r²SCAN on HSE06 geometries run on bixbyite In2O3, aluminum-on-indium substitution neighboring a gallium-on-indium substitution, charge +1, spin 1/2, on the In site with 6 O at a mean 2.18 Å and the In site with 6 O at a mean 2.19 Å, about C1 symmetry, nucleus: In with 6 O at 2.12 to 2.35 Å, 2.35 Å from the atom with the most spin finished: ¹¹⁵In nuclear quadrupole coupling constant = 170 MHz, atomic spin population (Voronoi partitioning) = -0.004 electrons
r²SCAN+rVV10 run on Si/C co-substituted zinc-blende Al0.75Sc0.25N with cation-site Si and anion-site C fractions of 8.33% and 8.33% respectively, fully relaxed, single Al32Sc12Si4C4N44 SQS finished: ECN of Al = 4.0, mean bond length around Al = 1.915 Å, ECN of Sc = 4.0, mean bond length around Sc = 2.069 Å, ECN of Si = 4.0, mean bond length around Si = 1.817 Å
HISS run on interstitial H near the interface of SiO2 on Si0.5Ge0.5(001) strained to Si, 1.1 Å into the amorphous SiO2 from interface 2, bonded to 2 Si at charge +1, bonded to 1 Si at charge -1, Fermi level at the VBM of Si0.5Ge0.5, against H2 molecules (remark: one site in one model; its depth differs with its charge; not checked against measurements) finished: formation energy, charge state +1 = 0.85 eV
RPBE//rev-vdW-DF2 run on *CH3N(CH3)CH2CH2NCH3 → *CH3N(CH3)CH2CHNCH3 + *H on NiAl(100) (Al-terminated) finished: forward activation barrier from the adsorbed reactant = 0.89 eV
transition-state theory on RPBE//r²SCAN+rVV10 run on Ge monolayer on Si(001)-(2×1), bare except at the reaction site, reaction SiHCl* → SiCl* + H* (decomposition of an adsorbed fragment; the group's H moves to a surface Ge atom that is bonded to its site) bridging neighbouring atoms of two dimers in one row (Ge and Ge), surface cell area 2.36 nm² (remark: r2SCAN+rVV10 missed its lab check on barriers; the reference surface relaxed to a lower form) finished: log10 of k in 1/s for the activated step at a temperature of 400 °C = 7.4, log10 of k in 1/s for the activated step at a temperature of 600 °C = 8.8, log10 of k in 1/s for the activated step at a temperature of 800 °C = 9.7, log10 of k in 1/s for the activated step at a temperature of 1000 °C = 10.3
r²SCAN+rVV10 run on HfOF2 in amorphous form, reaction Hf(CO)* + CO(g) → Hf(CO)2* at a top Hf atom (originally bonded to 6 F), surface unit cell of 1.39 nm² (remark: not checked against measurements; a state may be metastable; one site of one small amorphous model) finished: energy change on ligand uptake = -0.33 eV
r2SCAN meta-GGA run on 2H-MoS2 (space group P63/mmc), Ta on Mo's site next to interstitial H, 2H polytype, at the measured lattice, charge 0, atom: Mo with 1 H at 1.83 Å and 6 S at 2.39 to 2.44 Å, 1.8 Å from the defect finished: net Bader charge on Mo in the ground state = 1.31 e, change in Mo Bader charge relative to the perfect crystal = 0.07 e
collision-limit rate theory on ωB97M-V//ωB97X-D3(BJ) run on vapor-phase conversion of HfH3Cl and AlH3 into HfH4 and AlH2Cl by exchange of ligands (remark: not checked against measurements; no saddle was found, and the real rate may be far lower; the pair may be trapped as a complex) finished: upper-bound log₁₀[k∞(100 °C)/(cm³ molec⁻¹ s⁻¹)] = -17.9, upper-bound log₁₀[k∞(200 °C)/(cm³ molec⁻¹ s⁻¹)] = -16.1, upper-bound log₁₀[k∞(300 °C)/(cm³ molec⁻¹ s⁻¹)] = -14.9, upper-bound log₁₀[k∞(400 °C)/(cm³ molec⁻¹ s⁻¹)] = -14.1
r²SCAN+rVV10 run on Mo vacancy (V_Mo) close to the interface between amorphous SiO2 and the underlying monolayer MoS2, 3.1 Å into the monolayer MoS2 from interface 1, at a site bonded to 6 S, Fermi level at the VBM of monolayer MoS2, against bcc Mo (remark: one site in one model; includes a wider rearrangement of the stack; the carrier is trapped on other atoms nearby; a broken-symmetry spin state; not checked against measurements) finished: formation energy, charge state -1 = 8.18 eV, formation energy, charge state -2 = 9.43 eV
RPBE//r²SCAN+rVV10 run on pristine Ni(100) surface, etch step SF6(g) → 2 F (each on 2 Ni) + SF4 (on 2 Ni), where the SF4 is held only through its F, with no bond from its S to the surface (SF6 breaking its S-F bond), surface unit cell of 0.96 nm² (remark: not checked against measurements) finished: E(TS) − E(adsorbed state) = 0.43 eV, ETS relative to the separated reactants = 0.61 eV, reverse activation energy = 2.30 eV, effective barrier, defined as the largest rise from any state to a later state = 0.61 eV
r²SCAN+rVV10 run on MgF2(110) surface, ligand transfer F* + SiCl(CH3)3 → Cl* + SiF(CH3)3, which hands Cl to a top Mg atom (originally bonded to 5 F), surface unit cell of 1.58 nm² (remark: this method missed its lab check on barriers) finished: E(TS) − E(adsorbed state) = 0.96 eV, ETS relative to the separated reactants = -0.07 eV, reverse barrier height referenced to the adsorbed products = 0.62 eV
HSE06 on r²SCAN geometries run on amorphous In-Zn oxide (In:Zn = 1:2), Zn atom (bonded to 4 O; 3.03 Å from the defect) at interstitial H (charge -1; as a hydroxyl; nearest metals Zn at 2.4 Å, In at 2.5 Å, Zn at 2.6 Å, In at 2.7 Å and Zn at 2.7 Å) (remark: such values missed their lab check; a learned potential made the glass; it may ionize in a larger cell; metals trap two of the electrons, and in HSE06 such forms are almost never as stable as charge +1) finished: zinc-67 quadrupolar coupling C_Q = -8.1 MHz
DFT (PBEsol) run on SiO2(101) (α-cristobalite, 4.9 single silanols/nm²), band of the bend of OH bonded to Si (mixed with the Si-O stretch of OH bonded to Si; the higher in wavenumber of 2 such; one mode per cell) at the reacting site after the step O-SiMe3* + ZrCl4 → O-ZrCl3* + SiMe3Cl (earlier: SiMe3(NMe2) binds at O-H and loses NMe2 as HNMe2), 1.6 nm² supercell (remark: not checked against measurements; the product may have lower forms; rough, from few k-points) finished: IR intensity per cell summed over both in-plane directions = 130 km/mol
r2SCAN meta-GGA run on a-In–Ga–Zn–O with cation ratio In:Ga:Zn = 3:1:1, O atom (bonded to 2 In and 1 Ga; 2.93 Å from the defect) at interstitial H (charge -1; as H on metal; nearest metals Zn at 1.6 Å, Ga at 1.8 Å, In at 3.1 Å, In at 3.3 Å and In at 3.3 Å) (remark: such values missed their lab check; a learned potential made the glass; usually not the lowest form at this charge) finished: ¹⁷O quadrupolar coupling constant C_Q = 5.56 MHz, quadrupole asymmetry parameter η = 0.22
r2SCAN meta-GGA run on c-Si, substitutional platinum neighboring an oxygen interstitial defect, N↑ − N↓ equivalent to 0 μB at q = 0 and 1 μB at q = -1 (remark: this method missed its lab check) finished: charge-state transition level (0/−) referenced to the VBM = 0.71 eV, charge-state transition level (0/−) under the CBM = 0.06 eV
binary-encounter-Bethe (BEB) theory on G0W0 levels//ωB97X-D3(BJ) run on gaseous Ta(CH2SiMe3)Cl4, name: tetrachloro(trimethylsilylmethyl)tantalum (remark: not checked against measurements) finished: electron-impact ionisation rate coefficient for Maxwellian electrons at kT = 2 eV = 6.4e-16 m³/s, electron-impact ionisation rate coefficient for Maxwellian electrons at kT = 3 eV = 6.2e-15 m³/s, electron-impact ionisation rate coefficient for Maxwellian electrons at kT = 5 eV = 4.5e-14 m³/s, electron-impact ionisation rate coefficient for Maxwellian electrons at kT = 10 eV = 2.4e-13 m³/s